RbPSe3 [Immm]
functional: r2SCAN
calculated Eg: 1.16 eV

BaMg2O3 [Immm], ε_biax = -2.25% in the (010) plane
functional: mTASK
calculated Eg: 5.01 eV

TaSb4 [C2/c]
functional: r2SCAN
calculated Eg: 0.00 eV

Na2FeBr4 [Cmmm]
functional: HSE06
calculated Eg: 3.91 eV

ZrTiTe4 [P2/m], uniaxial [001] strain of -3%, laterally clamped
functional: HSE06+D3(BJ)
calculated Eg: 0.00 eV

Pt2Zn2Si [P-3m1], in the Pt2Zn2Ge lattice
functional: HSE06
calculated Eg: 0.00 eV

Rb2ThCl4IBr [Cm], on the lattice of Cs2ThCl4IBr
functional: DD-PBE0
calculated Eg: 7.15 eV

InGaAlN3 [P3m1], (11-20) plane strained biaxially by -3%, remaining dimensions unchanged
functional: B1WC
calculated Eg: 2.12 eV

LaAlSi [I4_1md]
functional: HSE06
calculated Eg: 0.00 eV

Sc6TaNbO2 [Fm-3m]
functional: PBEsol+DMFT
calculated Eg: 0.00 eV

Ta3MoSi2 [Fmm2]
functional: LDA
calculated Eg: 0.00 eV

InGaSTe2 [Cc]
functional: TPSSh
calculated Eg: 2.02 eV